DFT results

| formula | case | theory | remark | result |
|---|---|---|---|---|
| decomposition step of surface-bound cyclic C(CH<sub>2</sub>)CHCHCHCHCH to cyclic C(CH)CHCHCHCHCH plus adsorbed H on Mo(110) | - | harmonic transition-state theory on rev-vdW-DF2 | this method missed its lab check on barriers | 200 °C forward rate constant, log10(k/s⁻¹) 6.1; 300 °C forward rate constant, log10(k/s⁻¹) 7.3; 400 °C forward rate constant, log10(k/s⁻¹) 8.2; log10 of the reverse rate coefficient in s⁻¹ per surface site at 300 °C, for unit coverages of the reacting species 5.4 |
| the reaction Ru(C6H6)(chd)* → Ru(cyclo[CH2CHCHCHCHCH])(C6H6)* + H* on Ru(0001) precovered with 3.8 NH per nm² | 1.59 nm² cell, chd: 1,3-cyclohexadiene | harmonic transition-state theory on optB88-vdW//rev-vdW-DF2 | the same calculation in rev-vdW-DF2 missed its lab check on clean surfaces' barriers; may be too fast, as any rise to the separated fragments isn't counted | 200 °C forward rate constant, log10(k/s⁻¹) 2.7; 300 °C forward rate constant, log10(k/s⁻¹) 4.4; 400 °C forward rate constant, log10(k/s⁻¹) 5.6 |
| CH₃CNC* dissociation to CH₂CNC* + H* at the (111) surface of rhodium | - | harmonic transition-state theory on r²SCAN+rVV10//rev-vdW-DF2 | the same calculation in rev-vdW-DF2 missed its lab check on barriers; the slab's lower magnetic state isn't used | 200 °C forward rate constant, log10(k/s⁻¹) 8.0; 300 °C forward rate constant, log10(k/s⁻¹) 8.7; 400 °C forward rate constant, log10(k/s⁻¹) 9.2; log10 of the reverse rate coefficient in s⁻¹ per surface site at 300 °C, for unit coverages of the reacting species 7.3 |
| decomposition of surface-bound Ir(CH<sub>2</sub>CHCH<sub>2</sub>)<sub>3</sub> to surface-bound Ir(CH<sub>2</sub>CHCH<sub>2</sub>)<sub>2</sub>(CH<sub>2</sub>CCH<sub>2</sub>) and hydrogen adatom on Ir(111) | - | harmonic transition-state theory on r²SCAN+rVV10//rev-vdW-DF2 | the same calculation in rev-vdW-DF2 missed its lab check on barriers | 200 °C forward rate constant, log10(k/s⁻¹) 10.7; 300 °C forward rate constant, log10(k/s⁻¹) 11.2; 400 °C forward rate constant, log10(k/s⁻¹) 11.5; log10 of the reverse rate coefficient in s⁻¹ per surface site at 300 °C, for unit coverages of the reacting species -17.0; log10 of the reactive uptake coefficient per gas-surface collision at T = 300 °C 0.0 |